[DD-PBE0 on HSE06 geometries] alpha-quartz silicon dioxide (P3_221), oxygen divacancy (VO–VO), charge +1, spin 1/2, about C1 symmetry, nucleus: Si with 4 O at 1.58 to 1.81 Å, part of the defect, 4.85 Å from the atom with the most spin (remark: this charge is never the stable one; the isotropic part lacks core polarization): isotropic hyperfine interaction with the ²⁹Si nucleus = 0.08 MHz, ²⁹Si dipolar hyperfine coupling T (A∥ = a_iso + 2T) = -0.17 MHz
[PBE0-D3(BJ)//ωB97X-D3(BJ)] dissociative electron capture by gaseous SiCl2Br2 to give SiClBr2⁻ and atomic chlorine (remark: not checked against measurements): thermochemical reaction threshold ΔE(0 K) = 1.50 eV
[RPBE-D3//r²SCAN+rVV10] tBuNH2 adsorbed on a free monolayer of MoS2, molecularly adsorbed at 0.72 per nm² (remark: not checked against measurements): adsorption energy (negative if bound) = -0.39 eV
[PBEsol (partly with r²SCAN force constants) + T-matrix and Boltzmann transport] IGZO (R3m), N substitutional on O (NO), orientationally averaged, ordered configuration, Ga3Zn1-coordinated O site, defect charge -1, 1×10²⁰ defects per cm³, scattering by free carriers not included (remark: the same calculation in r2SCAN missed its lab check on dopants that give free carriers; the real, disordered material conducts heat much less well): phonon thermal conductivity at 300 K with the defect's mass mismatch but unchanged force constants = 23.2 W/(m·K)
[r²SCAN] β-trisilicon tetranitride, H–P defect pair (H_i–P_Si), M_tot = 0 μ_B at q = +2, M_tot = 1 μ_B at q = +1, metastable state at q = +2 (remark: it has rearranged away from the named sites; one charge is never the lowest (negative U); the pair isn't bound at some charges; this method missed its lab check): (2+/1+) defect level above the top of the valence band = 2.43 eV, (2+/1+) defect level below the bottom of the conduction band = 2.56 eV
[PBEsol (partly with r²SCAN force constants) + T-matrix and Boltzmann transport] zinc-blende InP (F-43m), As on In's site, charge +2, no free-carrier scattering, 1e20 defects/cm³ (remark: the same calculation in r2SCAN missed its lab check on dopants that give free carriers; the defect's scattering is probably a little low): average inverse relaxation time for phonon-defect scattering at 0.5 THz = 0.016 ns⁻¹, average inverse relaxation time for phonon-defect scattering at 1 THz = 0.46 ns⁻¹, average inverse relaxation time for phonon-defect scattering at 1.5 THz = 13 ns⁻¹, average inverse relaxation time for phonon-defect scattering at 2 THz = 63 ns⁻¹, average inverse relaxation time for phonon-defect scattering at 3 THz = 50 ns⁻¹
[CCSD(T)//ωB97X-D3(BJ)] gas-phase dissociative ionization e⁻ + AlCl2(NHMe) → AlCl(NHMe)⁺ + Cl + 2 e⁻ (remark: not checked against measurements): thermochemical reaction threshold ΔE(0 K) = 12.29 eV
[r²SCAN ΔSCF on r²SCAN+rVV10 geometries] uncovered (110) face of molybdenum, Cl atom (bonded to 3 Mo of the surface) of the adsorbed product of the step MoCl5 → MoCl4* + Cl*, adsorbate coverage of 0.89 per nm² (remark: its lab check passed, but had no case like this; the product may have lower forms): Cl 2p3/2 core-electron binding energy (CEBE) from EF on a scale anchored to one measured line = 199.33 eV
[scalar-relativistic LDA] an isolated pair of neutral Ti and Sr atoms, lowest electronic state found, relative to the separate atoms (remark: not checked against measurements): interaction energy at a separation of 2 Å = 0.820 eV, interaction energy at a separation of 2.2 Å = -0.300 eV, interaction energy at a separation of 2.4 Å = -0.791 eV, interaction energy at a separation of 2.6 Å = -0.970 eV
[r²SCAN] amorphous In-Ga-Zn oxide (In:Ga:Zn = 5:1:6), Zn atom (bonded to 4 O; 2.89 Å from the defect) at an O vacancy holding one H (charge -1; as H on metal; the missing O was bonded to 3 In; nearest metals In at 1.9 Å, In at 2.2 Å, In at 2.4 Å, In at 2.5 Å and Ga at 3.6 Å) (remark: not checked against measurements; a learned potential made the glass; it may ionize in a larger cell; metals trap two of the electrons, and in HSE06 such forms are almost never as stable as charge +1; includes a lasting rearrangement of the glass; without the cell's charged background, about 0.2 eV higher per unit of positive charge; with the core hole its sign may differ): initial-state Zn 1s core-level binding energy shift relative to the Zn average in the defect-free film = -0.31 eV, defect-induced initial-state shift in the Zn 1s binding energy of the same atom = 0.23 eV
[r²SCAN] metallic rhodium (Fm-3m), unsupported 1.76-nm-thick nanosheet with (111) faces, made, slab of 8 atomic layers, ordered F adlayer (8 atoms/nm²) on the top surface: DOS at EF per conductor atom = 1.40 states/(eV atom)
[LAK on r²SCAN geometries] a-In–Ga–Zn–O with cation ratio In:Ga:Zn = 1:1:4, Zn atom (bonded to 4 O; 3.49 Å from the defect) at interstitial H (charge -1; as H on metal; nearest metals Ga at 1.5 Å, Ga at 2.3 Å, Zn at 2.5 Å, Zn at 3.0 Å and Ga at 3.1 Å) (remark: such values missed their lab check; a learned potential made the glass; usually not the lowest form at this charge): ⁶⁷Zn NMR quadrupolar coupling parameter C_Q = 24.8 MHz
[ωB97M-V//ωB97X-D3(BJ)] gas-phase dissociative ionization e⁻ + AlCl2(NHMe) → AlCl2 + NHMe⁺ (rearranged) + 2 e⁻ (remark: not checked against measurements): thermochemical reaction threshold ΔE(0 K) = 10.26 eV
[PBEsol on r²SCAN+rVV10 geometries] (001)-oriented polar orthorhombic Hf0.5Zr0.5O2 (space group Pca2_1) between short-circuited tantalum-terminated TaN(111) electrodes, 8 cation layers, ordered alloy, rock-salt TaN strained to match the film, abrupt interfaces, single domain, polarization referenced to cubic fluorite (remark: the same calculation in r2SCAN+rVV10 missed its lab check; an electrode reconstructed; includes any change in the interface's bonding): n-type Schottky barrier for P away from the electrode relative to P toward it = -0.57 eV
[scalar-relativistic PBE0] pair of neutral Se and Tl atoms in vacuum, lowest potential curve found, separated-atom asymptote set to zero (remark: not checked against measurements): interaction energy at a separation of 0.35 Å = 9443.6 eV, interaction energy at a separation of 0.4 Å = 6521.3 eV, interaction energy at a separation of 0.45 Å = 4605.9 eV, interaction energy at a separation of 0.5 Å = 3280.1 eV, interaction energy at a separation of 0.6 Å = 1749.6 eV, interaction energy at a separation of 0.7 Å = 1011.1 eV
[r²SCAN+rVV10] (100)-(2×1) Si0.5Ge0.5 with one F on each dimer atom, etch step F(g) → F (on the site's own Ge), with none of the surface's bonds parted (the first reaction of F• near the Ge-Ge back bond of (*Ge)2GeF2; once the site has reacted with 1 F2), 1.22 nm² supercell (remark: not checked against measurements; its electronic state is in doubt; one random arrangement of the alloy): reaction energy referenced to the separated reactants = -3.10 eV